{"formula": "gas-phase abstraction from SiH2I2 by atomic hydrogen to form SiH2I and HI", "xc": "PW6B95-D3(BJ)//ωB97X-D3(BJ)", "remark": "the same calculation in ωB97M-V missed its lab check on activation energies", "activation enthalpy at 298 K (from separated reactants, doublet path) [kJ/mol]": 6.8}
{"formula": "adlayer of NiCp on Ni/Si-terminated NiSi(111)", "case": "1.54 nm² cell", "xc": "rev-vdW-DF2", "remark": "not checked against measurements; at best metastable in rev-vdW-DF2; a forced packing, past saturation; lies above a mixture of thinner and denser layers in rev-vdW-DF2", "mean formation energy per adsorbate (4.5 per nm², against Ni(s), CH4(g) and H2(g)) [eV]": 5.16}
{"formula": "amorphous SiO2 surface with an OH density of 4.1 nm⁻²", "case": "reaction O-H* + Hf(NEtMe)4 → O-Hf(NEtMe)3* + HNEtMe (Hf(NEtMe)4 = tetrakis(ethylmethylamido)hafnium) at a full inhibitor layer of (dimethylamino)trimethylsilane (bound by SiMe3(NMe2) + H* → SiC3H9* + C2H7N; 2.8 per nm²), 1.45 nm² cell", "xc": "ωB97M-V//r²SCAN+rVV10", "remark": "not checked against measurements; an unconfirmed saddle; one patch of a glass that a learned potential made; the slab has a lower form", "transition-state energy (relative to the separated reactants) [eV]": 0.70, "activation barrier (from the adsorbed state) [eV]": 1.60}
{"formula": "InAs", "case": "tin at the indium position, charge +1, no free-carrier scattering, 1e20 defects/cm³", "xc": "r²SCAN + T-matrix and Boltzmann transport", "remark": "this method missed its lab check on dopants that give free carriers; the defect's scattering is probably a little low; the host's gap nearly or wholly closes in this functional", "mean phonon-defect scattering rate (0.5 THz) [ns⁻¹]": 0.0062, "mean phonon-defect scattering rate (1 THz) [ns⁻¹]": 0.20, "mean phonon-defect scattering rate (1.5 THz) [ns⁻¹]": 8.9, "mean phonon-defect scattering rate (2 THz) [ns⁻¹]": 12}
{"formula": "the reaction BH2Cl* → BH2* + Cl* on W(110)", "xc": "RPBE//rev-vdW-DF2", "activation barrier from the adsorbed reactant [eV]": 0.19, "energy of the transition state relative to the gas-phase reactant [eV]": -1.94}
{"formula": "isolated slab with 5 metal-atom layers built from bulk P21/c HfO2 in the (111) orientation", "case": "at -1.5% biaxial strain, bare", "xc": "r²SCAN+rVV10", "remark": "not checked against measurements", "surface energy (mean of both faces, relative to the equally strained crystal) [J/m²]": 1.68, "energy relative to the bulk monoclinic (P21/c) phase without strain [meV per cation]": 511.1, "energy of the equally strained crystal that it was cut from relative to the bulk monoclinic (P21/c) phase without strain [meV per cation]": 17.6, "magnitude of the difference between its faces' vacuum levels [eV]": 0.00}
{"formula": "beta-Si3N4 (0001) (clean surface)", "case": "Si atom (in C3H8Si; bonded to 3 C, and to N of the surface) of reacted SiMe3Cl (split into C3H8Si (on N and Si), H (on N) and Cl (on Si)), coverage 0.67 per nm²", "xc": "r²SCAN ΔSCF on r²SCAN+rVV10 geometries", "remark": "its lab check passed, but had no case like this; the surface is metastable, as it has a lower form; other products may be lower", "core-level Si 2p3/2 binding energy (from the vacuum level of the adsorbate-free surface, calibrated to one measured line) [eV]": 106.12, "core-level Si 2p3/2 binding-energy shift (relative to the substrate's own line) [eV]": -0.69, "initial-state part of the Si 2p3/2 shift (relative to the substrate's own line) [eV]": -0.87, "final-state (screening) part of the Si 2p3/2 shift (relative to the substrate's own line) [eV]": 0.18}
{"formula": "Mo(110) with half a monolayer of O adsorbed at three-fold hollows in a (2×1) pattern", "case": "F atom (bonded to 3 Mo of the surface; one of 2 alike) of reacted XeF2 (split into Xe (with no bond to the surface) and 2 × F (on Mo)), coverage 0.89 per nm²", "xc": "r²SCAN ΔSCF on r²SCAN+rVV10 geometries", "remark": "not checked against measurements; other products may be lower", "core-level F 1s binding-energy shift (relative to F bonded to Xe in gaseous XeF2, after adding the adsorbate-free surface's work function) [eV]": -1.88, "initial-state part of the F 1s shift (relative to F bonded to Xe in gaseous XeF2, after adding the adsorbate-free surface's work function) [eV]": 1.01, "final-state (screening) part of the F 1s shift (relative to F bonded to Xe in gaseous XeF2, after adding the adsorbate-free surface's work function) [eV]": -2.89}
{"formula": "amorphous phase of In-Ga-Zn-O with 1:3:2 cation stoichiometry", "case": "O atom (neighbours Ga at 1.85 Å (which has 4 O), In at 2.14 Å (4 O), Zn at 2.14 Å (4 O), Zn at 2.16 Å (5 O); 2.4 Å from the defect) at an O vacancy (charge +2; the missing O was bonded to 1 In, 1 Ga and 2 Zn; nearest metals In at 2.4 Å, Zn at 2.5 Å, Zn at 2.8 Å, Ga at 3.0 Å and Ga at 3.3 Å)", "xc": "LAK ΔSCF on r²SCAN geometries", "remark": "not checked against measurements; a learned potential made the glass; without the cell's charged background, about 0.2 eV higher per unit of positive charge", "core-level O 1s binding-energy shift (relative to its element's mean in the defect-free film) [eV]": 0.34}
{"formula": "alpha-Al2O3", "sg": "R-3c", "case": "interstitial Fe", "xc": "HSE06", "remark": "a lower state may be missing; this method missed its lab check", "lowest stable charge [e]": -2}
{"formula": "adsorbed CHCHCH on N/Ti-terminated TiN(100)", "xc": "r²SCAN+rVV10//rev-vdW-DF2", "remark": "the same calculation in rev-vdW-DF2 missed its lab check", "formation energy (against CH4(g) and H2(g)) [eV]": 4.91}
{"formula": "gaseous RuCl", "case": "name: ruthenium monochloride", "xc": "binary-encounter-Bethe (BEB) theory on Hartree-Fock orbitals with an ωB97M-V threshold", "remark": "not checked against measurements; its ionization threshold is unsure; Hartree-Fock's electronic state may differ from DFT's", "total electron-impact ionization cross section at 10 eV [Å²]": 0.267, "total electron-impact ionization cross section at 12 eV [Å²]": 1.02, "total electron-impact ionization cross section at 15 eV [Å²]": 2.62, "total electron-impact ionization cross section at 20 eV [Å²]": 4.88, "total electron-impact ionization cross section at 30 eV [Å²]": 7.52, "total electron-impact ionization cross section at 50 eV [Å²]": 9.41}
{"formula": "reduced-density amorphous InGaZnO4 (ρ = 4.75 g cm⁻³)", "case": "Zn atom (bonded to 4 O; 3.40 Å from the defect) at an O vacancy holding one H (charge +1; as H on metal; the missing O was bonded to 2 In and 1 Ga; nearest metals Ga at 1.8 Å, In at 2.3 Å, In at 2.4 Å, Ga at 3.3 Å and Zn at 3.4 Å)", "xc": "r2SCAN", "remark": "not checked against measurements; a learned potential made the glass; without the cell's charged background, about 0.2 eV higher per unit of positive charge; with the core hole its sign may differ", "initial-state Zn 1s binding-energy shift (relative to its element's mean in the defect-free film) [eV]": 0.42, "initial-state Zn 1s binding-energy shift (relative to the same atom without the defect) [eV]": 0.21}
{"formula": "vacancy-compensated Yb-doped Pca2₁ ZrO2, Yb on 6.25% of cation sites and vacancies on 1.56% of O sites", "case": "stress-free, one quasi-random Zr30Yb2O63 cell", "xc": "PBEsol", "remark": "not checked against measurements; 4f levels left out", "computed band gap (counting any defect levels) [eV]": 3.34}
{"formula": "gaseous InH2Me⁺", "case": "doublet, cation of: dihydrido(methyl)indium", "xc": "ωB97X-D3(BJ)", "zero-point energy [eV]": 1.241, "lowest harmonic wavenumber [cm-1]": 20, "highest harmonic wavenumber [cm-1]": 3269}
{"formula": "Cl2 on clean C54-TiSi2(001)", "case": "coverage 0.64 per nm², reacted: split into 2 × Cl (on Ti), 1 Cl-Cl bond opened", "xc": "optB88-vdW", "remark": "the thin slab distorts; the surface is metastable, as it has a lower form", "shortest bond from adsorbate Cl to surface Ti [Å]": 2.27}
{"formula": "GaCl3 adsorbed on Ru(0001), with a quarter layer of O in hcp hollows (2×2)", "case": "coverage 0.99 per nm², intact", "xc": "r²SCAN+rVV10", "remark": "at best metastable, as a reacted form is lower in r2SCAN+rVV10", "net Bader charge on the adsorbate [e]": 0.02, "work function change on adsorption [eV]": 0.48}
{"formula": "amorphous In-Zn oxide (In:Zn = 1:1)", "case": "O atom (bonded to 3 In; 3.23 Å from the defect) at an O vacancy holding two H (charge 0; as two H on metals; the missing O was bonded to 2 In and 1 Zn; nearest metals Zn at 1.9 Å, In at 2.0 Å, In at 2.1 Å, In at 3.1 Å and In at 3.4 Å)", "xc": "r2SCAN", "remark": "such values missed their lab check; a learned potential made the glass; includes a lasting rearrangement of the glass", "quadrupole coupling C_Q of ¹⁷O [MHz]": 5.45, "field-gradient asymmetry η": 0.39}
{"formula": "periodic bulk crystal of ZnCl2", "sg": "Pna21", "case": "etch reaction ZnCl2(s) + NMe3(g) → ZnCl2(NMe3)(g)", "xc": "rev-vdW-DF2//r²SCAN+rVV10", "remark": "only r2SCAN+rVV10 has a lab check's verdict", "overall reaction energy per atom removed [eV]": 0.33}
{"formula": "reaction Mo(CH3C(CH2)(CH3)N)* → Mo* + CH3C(CH2)(CH3)N* on Mo/N-terminated β-Mo2N(001)", "xc": "harmonic transition-state theory on rev-vdW-DF2", "remark": "this method missed its lab check on barriers; the barrier may be too low, as DFT didn't follow the whole path", "log10 of the forward rate constant in s⁻¹ (200 °C)": 2.3, "log10 of the forward rate constant in s⁻¹ (300 °C)": 4.2, "log10 of the forward rate constant in s⁻¹ (400 °C)": 5.5, "log10 of the backward rate constant in s⁻¹ (300 °C, per site at unit coverages)": 5.8}
{"formula": "F/Ir(111) with 3.9 F atoms nm⁻² adsorbed on the originally clean surface", "case": "0.76 nm² cell", "xc": "r²SCAN+rVV10", "mean Bader charge before the modification (surface Ir bonded to 1 F of the added atoms) [e]": -0.07, "mean Bader charge after the modification (surface Ir bonded to 1 F of the added atoms) [e]": 0.37, "mean length of the intact back bonds to Ir before the modification (surface Ir bonded to 1 F of the added atoms) [Å]": 2.699, "mean length of the intact back bonds to Ir after the modification (surface Ir bonded to 1 F of the added atoms) [Å]": 2.720}
{"formula": "HfCl4 adsorbed on hydroxylated rutile SnO2(110), with 4.7 terminal OH and 4.7 bridging OH per nm²", "case": "coverage 0.78 per nm², intact", "xc": "RPA+rSE@PBEsol//r²SCAN+rVV10", "remark": "not checked against measurements; depends on the slab's thickness", "adsorption energy (negative if bound) [eV]": -1.84}
{"formula": "Mg-Ta co-doped wurtzite GaN with 25% Mg and 12.5% Ta on the cation sites", "case": "stress-free, one quasi-random Ga30Mg12Ta6N48 cell, single domain", "xc": "LDA", "remark": "not checked against measurements", "elastic constant C11 [GPa]": 284, "elastic constant C12 [GPa]": 126, "elastic constant C13 [GPa]": 106, "elastic constant C33 [GPa]": 260, "elastic constant C44 [GPa]": 74}
{"formula": "hydroxylated m-ZrO2(-111) slab carrying 4.5 bridging OH per nm²", "case": "reaction OH* + Hacac → acac* + H2O (Hacac = acetylacetone (enol)), 1.33 nm² cell", "xc": "rev-vdW-DF2//r²SCAN+rVV10", "remark": "not checked against measurements", "reaction energy (from the separated reactants to the adsorbed products) [eV]": -1.23, "reaction energy (from the separated reactants to the separated products) [eV]": -0.24, "reaction energy (from the separated reactants to the separated products, with the surface annealed) [eV]": -0.38, "desorption energy of the gaseous product [eV]": 0.98}